We ran HSE06 hybrid DFT on interstitial hydrogen close to the interface of a HfO2/SiO2 bilayer on (001)-oriented Si0.75Ge0.25 biaxially strained to the Si lattice constant (1.4 Å into the amorphous SiO2 from interface 4, the lower (001) face of Si0.75Ge0.25 against SiO2, bonded to 1 Si at charge +1, bonded to 1 Si at charge -1) (remark: one site in one model; its rebonding leaves an atom further out short of a bond; this method missed its lab check) and found that its isotropic HFCC (73Ge) of the atom with the largest spin population, charge state 0 is -104.6 MHz.